{"compound": "regular Si atom (as a self-trapping site) near the interface of La-doped HfO2/SiO2 on Si(001)", "system": "1.6 Å into the amorphous SiO2 from interface 2, the first interface of SiO2 with HfO2, at a site bonded to 4 O", "method": "HSE06", "remark": "one site in one model; shallow levels aren't counted", "most stable charge state over the full Si bandgap [e]": 0.00}
{"compound": "silicon dangling bond back-bonded to three O atoms with an F atom added, near the interface of SiO2 on silicon(001) (model 2)", "system": "d_int = 2.6 Å (in a-SiO2, from interface #1)", "method": "r2SCAN", "remark": "one site in one model; shallow levels aren't counted; a lower structure may be missing", "most stable charge state over the full Si bandgap [e]": 0.00}